Computed values

Calculations on TiNbMo2 [Fm-3m] with PBEsol yield a volume of 15.8 Å3/atom. With PBEsol, we obtain for Li3Sb [Fm-3m] (+1.6% uniaxial strain along [110]) an isotropic aggregate VP of 4.461 km s⁻¹, a polycrystalline transverse sound velocity of 2.799 km s⁻¹ and a Debye temperature from elastic wave velocities of 355.1 K.